Computed values

## cubic silicon diarsenide in Pa-3, at the lattice parameters of SiP2
PBE+D3 results
bulk modulus K: 178 GPa